Computed values

[DFT-r2SCAN] LiZn3 (P6/mmm): ρ = 5.29 g/cc, formation energy with respect to competing phases = 137 meV/atom, cohesion energy = 1.53 eV/atom, total density of states (TDOS) at EF = 0.26 per eV per atom
[DFT-HSE06] RaTe3 (P-42_1m): calculated band-gap energy = 1.59 eV
[DFT-r2SCAN] PtGeO4 (P2/m): heat of formation = -1.18 eV/atom
[DFT-r2SCAN] TlGa8Al3O17 (R3m), no spin: compression modulus = 162 GPa
[r2SCAN, from the Fermi surface] Ga2CN (P-4m2): average plasma frequency = 4.79 eV
[r2SCAN+U] BeV2O6 (C2): magnetic moment per atom = 0.00 μB/atom
[DFT-r2SCAN] Mn3Fe4Co8Ga (Pm-3m): compression modulus = 197 GPa
[Boltzmann equation in the hybrid HSE06] MgBeSiO4 (Pnma), temperature: 300: average lattice thermal conductivity at 300 K from the Boltzmann transport equation (HSE06) = 24.17 W m-1 K-1, LTC in the most thermally resistive direction at 300 K from the phonon Boltzmann equation at the HSE06 level = 15.69 W m-1 K-1, lattice thermal conductivity anisotropy ratio κ_max/κ_min at 300 K (BTE, HSE06) = 1.89, mean relative phonon linewidth at 300 K (BTE, HSE06) = 0.90 %, wave-like tunneling fraction of κL at 300 K from the Boltzmann transport equation with HSE06 = 3.00 %
[r2SCAN+rVV10] HgZnS2 (I-42d): compression modulus = 71 GPa
[DFT-HSE06] AgBi3O6 (P21/c): calculated band-gap energy = 2.23 eV
[rev-vdW-DF2] (SF3)(BF4) (P213): formation energy with respect to competing phases = 25 meV/atom
[DFT-r2SCAN] Li2Ca8O9 (P-3m1): ρ = 3.24 g/cc, formation energy with respect to competing phases = 5 meV/atom, cohesion energy = 5.41 eV/atom